Computed values

| Compound | Symmetry | Functional | Net magnetic moment [μB/atom] |
|---|---|---|---|
| Ba2AlSbO6 | Fm-3m | r2SCAN | 0.00 |